DFT results

crystal  symmetry  experimental value  method  remark  result
TaWCr₂  Fm3̄m  -  DFT-r2SCAN  -  unscreened free-carrier plasma energy ħω_p 6.24 eV; energy of the lowest plasmon mode 16.93 eV; opaque-surface solar absorptance α_sol 38 %; luminous transmittance T_lum for a 10 nm thin film 15 %; average interband dielectric loss factor ε″ over the 800–2500 nm band 36
SrLaGaGe  Amm2  -  DFT-r2SCAN  -  mean atomic volume 28.5 Å3/atom
MgPd₄Pt₃  C2/m  -  DFT-r2SCAN  -  Pd 4d electron count per atom (filled states) 9.3; centre of gravity of the occupied Pd 4d states with respect to the Fermi energy -2.71 eV; Pt 5d electron count per atom (filled states) 9.0; centre of gravity of the occupied Pt 5d states with respect to the Fermi energy -2.91 eV
CaMgCu2Ga2  P-3m1  -  DFT-r2SCAN  -  heat of formation -0.33 eV atom⁻¹
BaLa₂O₄  Fd3̄m  -  DFT-r2SCAN  -  electron density-of-states effective mass 0.53 m_0; N_c at 300 K 9.8e+18 cm^-3; spacing of the two lowest CBs 0.22 eV; effective mass of a hole (m*_h) 1.8 m_0; hole density-of-states effective mass 4.0 m_0; effective density of states at the valence band edge at 300 K 2e+20 cm^-3
TiNbFeCo  F-43m  -  DFT-r2SCAN  -  DOS at the Fermi level 0.69 per eV per atom
Ca₂Gd₂NiMnO₈  Cm  -  r²SCAN+U shifted to the HSE06 gap  -  index of refraction at 4° to the a-axis for a wavelength of 589 nm 2.21; n (E ∥ b, λ = 589 nm) 2.34; n(589 nm) nearly ⊥ ab 2.37
BaPu2Se4  Cmcm  -  r²SCAN+rVV10  -  electron mass parallel to the a-axis 0.72 m_0; electron m* (∥ b) 0.93 m_0; electron mass parallel to the c-axis 13 m_0
diiron silicide  P4/mmm  -  DFT-r2SCAN  -  bare plasma frequency ω_pl 3.88 eV; root-mean-square Fermi velocity 3.49 ×10⁵ m/s; product of electrical resistivity ρ and carrier mean free path λ 13.0 ×10⁻¹⁶ Ω m²; smallest principal plasma frequency 2.94 eV; ħω_p (max) 4.28 eV; product of resistivity and electron mean free path along the most favourable axis 11.0 ×10⁻¹⁶ Ω m²
Ni₃ZnGa₃  Ia3̄d  -  DFT-r2SCAN  -  Ni 3d projected DOS at the Fermi level (states/eV per Ni atom) 0.41; Zn 3d projected DOS at the Fermi level (states/eV per Zn atom) 0.009; Ga 4s projected DOS at the Fermi level (states/eV per Ga atom) 0.034; Ga 4p projected DOS at the Fermi level (states/eV per Ga atom) 0.25
Ruddlesden-Popper barium orthostannate  -  Ba2SnO4 (I4/mmm): density 6.4 g/cm³ (nanostructure, experimental, nanocrystalline powder, hydrostatic in toluene)  DFT-r2SCAN  -  shear modulus G 55.9 GPa; modulus of elasticity in tension 143 GPa; ν 0.28; density 6.60 g/cc; hydrostatic bulk modulus 110 GPa; universal anisotropy 0.23
ScNi6As4  P-6m2  -  DFT-r2SCAN  -  L* (CIELAB colour) 73; redness (a*) 1; CIE 1976 b* coordinate 0.00; CIE 1976 a,b chroma 1
Y₂MgS₄  Cmc2₁  -  DFT-r2SCAN  -  ⟨V_Bader⟩(Y) 14.5 Å³; ⟨V_Bader⟩(Mg) 5.8 Å³; ⟨V_Bader⟩(S) 29.3 Å³
CaY₅Bi₆  C2/m  -  r²SCAN+rVV10  -  average interband dielectric loss factor ε″ over the 800–2500 nm band 13
Ca₂LuSbO₆  C2/m  -  DFT-r2SCAN  -  band gap E_g neglecting spin-orbit coupling (r2SCAN) 4.35 eV
Ba₂SrLaS₄  P2/m  -  r²SCAN+rVV10  -  second-order elastic constant C44 47.2 GPa; second-order elastic constant C55 45.8 GPa; second-order elastic constant C66 34.0 GPa; second-order elastic constant C15 -16.7 GPa; second-order elastic constant C25 17.3 GPa; second-order elastic constant C35 -0.3 GPa
SmPd₂As₂  I4/mmm  -  DFT-r2SCAN  -  principal EFG component V_zz at the As site 14.5 ×10²¹ V/m²; EFG asymmetry (As) 0.00; As quadrupolar coupling constant C_Q (absolute value) 109 MHz; maximum arsenic nuclear quadrupole resonance (NQR) frequency 54.4 MHz
La₃SbS₂  Immm  -  r²SCAN+rVV10  -  mean atomic volume 28.4 Å3/atom
SrTeS3  P21/m  -  DFT-HSE06  -  calculated smallest direct band-gap energy E_g,dir 0.97 eV; calculated fundamental gap including spin–orbit effects 0.91 eV; calculated spin-orbit-corrected direct band-gap energy 0.91 eV
ruthenium monosulfide  P4/nmm  -  r²SCAN+rVV10  metallic, and in good metals electrons carry most of the heat  K/G 1.98; longitudinal sound velocity 4.25 km/s; transverse elastic wave velocity v_t 2.34 km/s; average speed of sound 2.61 km/s; θ_Debye 296 K; minimum lattice contribution to the thermal conductivity 0.73 W/m-K
Rb₂LiPdF₆  I4/mmm  -  DFT-r2SCAN  -  energy above the ground-state hull 13 meV per atom; cohesive energy of the solid 3.75 eV atom⁻¹; density 4.63 g/cc
Ca₂Ag₃Zn₂  C2/m  -  DFT-r2SCAN  -  Im ε_inter at ħω = 3 eV 5.3; Im ε_inter at ħω = 5 eV 3.7
Y6NiRh5  Cmmm  -  DFT-r2SCAN  -  L* (CIELAB colour) 71; redness (a*) 10; CIE 1976 b* coordinate 8; CIE 1976 a,b chroma 13
metatelluric acid  Pc  -  r²SCAN+rVV10  -  H 1s electron count per atom (filled states) 0.3; occupied H 1s band center relative to the valence band maximum -6.09 eV; Te 5s electron count per atom (filled states) 0.7; occupied Te 5s band center relative to the valence band maximum -10.27 eV; Te 5p electron count per atom (filled states) 1.3; occupied Te 5p band center relative to the valence band maximum -5.99 eV
HfZr₂Ir₂PdAl₃  Amm2  -  DFT-r2SCAN  -  bare plasma frequency ω_pl 3.76 eV; root-mean-square Fermi velocity 4.79 ×10⁵ m/s; product of electrical resistivity ρ and carrier mean free path λ 18.4 ×10⁻¹⁶ Ω m²; smallest principal plasma frequency 1.87 eV; ħω_p (max) 5.94 eV; product of resistivity and electron mean free path along the most favourable axis 7.95 ×10⁻¹⁶ Ω m²
C12H12N10O10S2Zn  P-1  -  r²SCAN+rVV10  -  electron density-of-states effective mass 5.9 m_0; N_c at 300 K 3.6e+20 cm^-3; spacing of the two lowest CBs 0.05 eV; hole density-of-states effective mass 25 m_0; effective density of states at the valence band edge at 300 K 3.2e+21 cm^-3; VB1–VB2 splitting 0.03 eV
CsCd2Zn2As3  P4mm  -  r²SCAN+rVV10  -  principal EFG component V_zz at the Cs site -1.81 ×10²¹ V/m²; EFG asymmetry (Cs) 0.00; Cs quadrupolar coupling constant C_Q (absolute value) 0.150 MHz; maximum cesium nuclear quadrupole resonance (NQR) frequency 0.032 MHz; principal EFG component V_zz at the Cd site -9.44 ×10²¹ V/m²; EFG asymmetry (Cd) 0.73
Na₃TlBi₂Se₆  C2/m  -  r²SCAN+rVV10  -  mean atomic volume 25.9 Å3/atom
LuMnF6  I4/mmm  -  r²SCAN+U  -  electron density-of-states effective mass 4.8 m_0; N_c at 300 K 2.7e+20 cm^-3; energy difference from the first conduction band to the next with the same spin 2.29 eV; effective mass of a hole (m*_h) 1.4 m_0; hole density-of-states effective mass 3.4 m_0; effective density of states at the valence band edge at 300 K 1.5e+20 cm^-3
C₉H₁₉BN₄O₅  Cc  -  r²SCAN+rVV10  -  ⟨q_Bader⟩(C) 0.29 e; ⟨q_Bader⟩(H) 0.18 e; ⟨q_Bader⟩(B) 2.42 e; ⟨q_Bader⟩(O) -1.12 e; ⟨q_Bader⟩(N) -0.70 e
Sr3EuCl8  I4/mmm  -  r²SCAN+rVV10  -  minimum europium–chlorine bond distance d_min 3.00 Å; minimum strontium–chlorine bond distance d_min 3.01 Å
CaCrF₆  R3̄  -  r²SCAN+U shifted to the HSE06 gap  -  direct absorption edge (α = 1 μm⁻¹) 3.35 eV; calculated absorption onset relative to the band gap 0.13 eV; direct absorption edge (α = 10 μm⁻¹) 5.26 eV; direct absorption coefficient at 589 nm 0.00 per μm; ideal solar cell efficiency η (thickness L = 0.5 μm, direct absorption) 1.0 %